Computed values

Q: What does DD-PBE0 on r²SCAN+rVV10 geometries give for perovskite BaZrO3 ((001) film at 0% biaxial strain, space group I4/mcm) (remark: not checked against measurements; its symmetry isn't settled)?
A: The computed band gap is 5.07 eV.

Q: What does HSE06 on r²SCAN+rVV10 geometries give for Sc-substituted polar orthorhombic Hf0.5Zr0.5O2 with Sc on 6.25% of cation sites and 1.56% of the O sites vacant to compensate it ((111) film at -3% biaxial strain, one quasi-random Hf15Zr15Sc2O63 cell, uniform polarization reversal with the polar and spacer layers swapping roles)?
A: The computed band gap (at the transition state) is 5.27 eV.